Computed values

When the reaction [C5H7O2]* + Ru(tmm)(CO)3 → [C5H7O2]Ru(tmm)(CO)2* + CO (Ru(tmm)(CO)3 = tricarbonyl(trimethylenemethane)ruthenium) at a full inhibitor layer of acetylacetone (enol) (bound by Hacac + OH* → C5H7O2* + H2O; 2.0 per nm²), less one molecule per cell, on OH-terminated amorphous TiO2 (4.1 OH nm⁻²) (1.46 nm² cell, gas at 10 Pa) is calculated with transition-state theory on ωB97M-V//r2SCAN+rVV10 (remark: not checked against measurements; an unconfirmed saddle; one patch of a glass that a learned potential made; with estimated vibrations), the log10 of the site-normalised net rate (s⁻¹) at 150 °C, parallel reactions not considered is -14.2, the log10 of the site-normalised net rate (s⁻¹) at 250 °C, parallel reactions not considered is -11.6 and the log10 of the site-normalised net rate (s⁻¹) at 350 °C, parallel reactions not considered is -9.9.

We ran transition-state theory on HSE06-D3(BJ)//r2SCAN+rVV10 on the reaction O-H* + Ru(dmpd)2 → O-Ru(dmpd)* + Hdmpd (Ru(dmpd)2 = bis(2,4-dimethylpentadienyl)ruthenium) on Cu2O(100) model of the Cu native oxide, with 5.6 bridging OH sites per nm² (1.43 nm² cell, gas at 10 Pa) (remark: r2SCAN+rVV10 missed its lab check on sticking probabilities; the saddle may be that of another motion) and found that its log10 of the site-normalised net rate (s⁻¹) at 150 °C, parallel reactions not considered is -3.2, its log10 of the site-normalised net rate (s⁻¹) at 250 °C, parallel reactions not considered is -2.7, its log10 of the site-normalised net rate (s⁻¹) at 350 °C, parallel reactions not considered is -2.4 and its log10 of the site-normalised net rate (s⁻¹) at 450 °C, parallel reactions not considered is -2.1.

We ran transition-state theory on HSE06-D3(BJ)//r2SCAN+rVV10 on the reaction BuSH → SBu* + H* (by S-H scission; BuSH = butanethiol) on model native oxide of Mo: a-MoO3, 4.1 OH nm⁻² (1.46 nm² cell, gas at 10 Pa) (remark: r2SCAN+rVV10 missed its lab check on sticking probabilities; an upper limit; from a constrained structure, not a true saddle; one patch of a glass that a learned potential made; other bonds change too; the product can fall back, so it assumes a further step that takes 1 s; with estimated vibrations) and found that its log10 of the site-normalised net rate (s⁻¹) at 150 °C, parallel reactions not considered is -6.9, its log10 of the site-normalised net rate (s⁻¹) at 250 °C, parallel reactions not considered is -7.8, its log10 of the site-normalised net rate (s⁻¹) at 350 °C, parallel reactions not considered is -8.8 and its log10 of the site-normalised net rate (s⁻¹) at 450 °C, parallel reactions not considered is -9.6.

When the reaction [C5H7O2]* + Hf(OtBu)4 → OtBu* + [C5H7O2]Hf(OtBu)3* (Hf(OtBu)4 = tetrakis(tert-butoxo)hafnium) at a full inhibitor layer of acetylacetone (enol) (bound by Hacac → C5H7O2* + ½ H2; 2.7 per nm²) on W(110) (clean surface) (1.48 nm² cell, gas at 10 Pa) is calculated with transition-state theory on rev-vdW-DF2//r2SCAN+rVV10 (remark: not checked against measurements; from a constrained structure, not a true saddle; the final products' energy is unknown; with estimated vibrations), the log10 of the site-normalised net rate (s⁻¹) at 150 °C, parallel reactions not considered is -67.6, the log10 of the site-normalised net rate (s⁻¹) at 250 °C, parallel reactions not considered is -56.1 and the log10 of the site-normalised net rate (s⁻¹) at 350 °C, parallel reactions not considered is -48.3.

When the reaction OH* + BuPO3H2 → O2P(OH)Bu* + H2O (BuPO3H2 = butylphosphonic acid) on OH-terminated amorphous Ta2O5 (4.7 OH nm⁻²) (1.27 nm² cell, gas at 10 Pa) is calculated with transition-state theory on optB88-vdW//r2SCAN+rVV10 (remark: r2SCAN+rVV10 missed its lab check on sticking probabilities; a higher saddle may lie on the way; a lower path may exist; one patch of a glass that a learned potential made; the slab has a lower form; with estimated vibrations), the log10 of the site-normalised net rate (s⁻¹) at 150 °C, parallel reactions not considered is 2.0, the log10 of the site-normalised net rate (s⁻¹) at 250 °C, parallel reactions not considered is 4.2, the log10 of the site-normalised net rate (s⁻¹) at 350 °C, parallel reactions not considered is 4.3 and the log10 of the site-normalised net rate (s⁻¹) at 450 °C, parallel reactions not considered is 4.2.

When the reaction O-H* + MoO2Cl2 → O-MoO2Cl* + HCl at a full inhibitor layer of CF3C2H4SH (bound by CF3C2H4SH + OH* → C3H4SF3* + H2O; 2.7 per nm²), less one molecule per cell, on OH-terminated amorphous Al2O3 (7.2 OH nm⁻²) (1.11 nm² cell, gas at 10 Pa) is calculated with transition-state theory on optB88-vdW//r2SCAN+rVV10 (remark: not checked against measurements; from a constrained structure, not a true saddle; one patch of a glass that a learned potential made; the slab has a lower form; with estimated vibrations), the log10 of the site-normalised net rate (s⁻¹) at 250 °C, parallel reactions not considered is 0.1, the log10 of the site-normalised net rate (s⁻¹) at 400 °C, parallel reactions not considered is 0.1 and the log10 of the site-normalised net rate (s⁻¹) at 550 °C, parallel reactions not considered is 0.1.

We ran transition-state theory on optB88-vdW//r2SCAN+rVV10 on the reaction Mo(NtBu)2(NMe2)2 → C12H29MoN4* + H* (by C-H scission; Mo(NtBu)2(NMe2)2 = bis(tert-butylimido)bis(dimethylamido)molybdenum) on bare Pt(111) (1.07 nm² cell, gas at 10 Pa) (remark: r2SCAN+rVV10 missed its lab check on sticking probabilities; its electronic state is in doubt; with estimated vibrations) and found that its log10 of the site-normalised net rate (s⁻¹) at 150 °C, parallel reactions not considered is 4.0, its log10 of the site-normalised net rate (s⁻¹) at 250 °C, parallel reactions not considered is 4.1, its log10 of the site-normalised net rate (s⁻¹) at 350 °C, parallel reactions not considered is 4.1 and its log10 of the site-normalised net rate (s⁻¹) at 450 °C, parallel reactions not considered is 4.0.

When the reaction C7H5O* + H2 → benzaldehyde + H* at a full inhibitor layer of benzaldehyde (bound by benzaldehyde → C7H5O* + ½ H2; 2.0 per nm²) on Mo(110) (clean surface) (1.54 nm² cell, gas at 10 Pa) is calculated with transition-state theory on rev-vdW-DF2//r2SCAN+rVV10 (remark: r2SCAN+rVV10 missed its lab check on layers' densities and losses; a barrierless path may exist; the saddle covers only part of the step; the saddle may be that of another motion; the top comes before the co-reactant splits), the log10 of the site-normalised net rate (s⁻¹) at 150 °C, parallel reactions not considered is -25.3, the log10 of the site-normalised net rate (s⁻¹) at 250 °C, parallel reactions not considered is -17.9, the log10 of the site-normalised net rate (s⁻¹) at 350 °C, parallel reactions not considered is -13.6 and the log10 of the site-normalised net rate (s⁻¹) at 450 °C, parallel reactions not considered is -10.5.